Computed values

Calculations on a Hf atom (bonded to 4 Cl, and to O of the surface) of intact adsorbed HfCl4 on β-Si$_3$N$_4$ (0001) facet functionalized with OH at 6.0/nm² and NH at 6.0/nm² (adsorption density 0.67 nm⁻²) with r2SCAN+rVV10 (remark: the surface is metastable, as it has a lower form; a bond of the surface opens) yield a Hf-Cl bond length (min) of 2.33 Å, a max. Hf-Cl bond distance of 2.50 Å, a r(Hf_ads–O_surf) of 1.96 Å and a Δz above the uppermost heavy atom of the adsorbate-free surface of 1.9 Å.